DFT results

r²SCAN + spin-orbit coupling run on MnPd₇Sb₂Te₂ in I4/mmm finished: orbital magnetic moment of manganese with spins along c = 0.017 μ_B, orbital magnetic moment of manganese with spins along [110] = 0.013 μ_B
r²SCAN + spin-orbit coupling run on strontium iron germanide SrFeGe₃ in I4mm finished: magnetic anisotropy constant K = -1.24 MJ/m³, E_MAE = -0.77 meV per magnetic atom
r²SCAN with HSE06 band edges run on rubidium molybdenyl iodate in Pna2₁, Rb interstitial (Rbᵢ), assuming phase equilibrium with the bulk decomposition products (remark: further charges may be stable) finished: defect formation energy at mid-gap = 1.67 eV
r²SCAN run on ordered BeTe₀.₆Se₀.₄ in I4̄m2 finished: e⁻ polaron eff. mass = 0.48 mₑ
r²SCAN run on BaAu2Zn2In in P-3m1, 197Au Mössbauer spectrum finished: nuclear quadrupole splitting of Au = 1.51 mm/s, principal component of the electric field gradient at the gold site = 14.3 ×10²¹ V/m², EFG asymmetry (Au) = 0.00
r²SCAN + spin-orbit coupling run on barium zirconium nitride BaZrN₂ in P4/nmm finished: σ_aa/τ at zero doping and T = 600 K = 1.5e-05 ×10¹⁸ per Ω m s, undoped electrical conductivity over relaxation time along the c axis at 600 K = 4e-07 ×10¹⁸ per Ω m s
r²SCAN + spin-orbit coupling run on LaCoRh2B in P4/mmm finished: orbital moment μ_L of B for spins parallel to the a axis = -0.002 μ_B
r²SCAN run on CaGa₂Sb₂O₇ in R32 finished: root-mean-square displacement of Ca along one axis at 298 K = 0.097 Å, root-mean-square displacement of Ga along one axis at 298 K = 0.095 Å, root-mean-square displacement of Sb along one axis at 298 K = 0.096 Å, root-mean-square displacement of O along one axis at 298 K = 0.134 Å
r²SCAN+U run on rock-salt EuTe in Fm-3m finished: asymptotic Curie temperature = -12 K [lab value: Curie-Weiss temperature = -4 K (rock salt)]
DD-RSH-CAM run on calcium gallium phosphide CaGa₂P₂ in P6₃/mmc, substitutional Se impurity at the P site (Se_P) finished: transition level ε(+1/0) measured from the VBM = 0.59 eV, transition level ε(+1/0) measured down from the CBM = 0.17 eV
r²SCAN with HSE06 band edges run on strontium zinc palladium oxide Sr₂ZnPdO₅ in Cmc2₁, substitutional Co impurity at the Zn site (Co_Zn), assuming phase equilibrium with the bulk decomposition products (remark: further charges may be stable) finished: defect formation energy at mid-gap = 0.19 eV
r²SCAN+rVV10 run on Ba3Sr2Sb3 in P63/mcm finished: Ba–Sb nearest-neighbor distance = 3.41 Å, Sr–Sb nearest-neighbor distance = 3.57 Å